r²SCAN run on Ti2CoIr in No. 123 finished: volume per atom = 14 Å^3/atom
r²SCAN run on La3NiSn7 in No. 38, Mössbauer hyperfine parameters of 119Sn finished: average Mössbauer isomer shift (IS) referenced to CaSnO3 or SnO2 = 2.20 mm/s
r2SCAN+U+rVV10 run on Tl2VI4Br2 in No. 12 finished: magnitude of the Br quadrupole coupling constant = 123 MHz, position of the highest-frequency peak in the bromine NQR spectrum = 61.7 MHz
r²SCAN run on Sr2Pd3Sb2 in No. 12 finished: imaginary part of the interband dielectric function at 0.5 eV = 19, imaginary part of the interband dielectric function at 0.75 eV = 18, imaginary part of the interband dielectric function at 1 eV = 18, imaginary part of the interband dielectric function at 1.25 eV = 15, imaginary part of the interband dielectric function at 1.5 eV = 16, imaginary part of the interband dielectric function at 2 eV = 12
r2SCAN+U run on KFe(HSO4)(SO4)·2H2O in No. 1 finished: volume per atom = 11 Å^3/atom
r2SCAN+U run on Ba3Ta4MoO15 in No. 127 finished: volume per atom = 14 Å^3/atom
HSE06 run on USe2Cl2 in No. 12 finished: calculated direct band gap = 2.09 eV
r2SCAN+rVV10 run on PdGe2Te4 in No. 166 finished: palladium 4d occupation number per atom = 9.1, band center ε_4d − E_F of occupied Pd states = -4.07 eV, germanium 4s occupation number per atom = 1.8, band center ε_4s − E_F of occupied Ge states = -8.05 eV, germanium 4p occupation number per atom = 2.3, tellurium 5s occupation number per atom = 1.8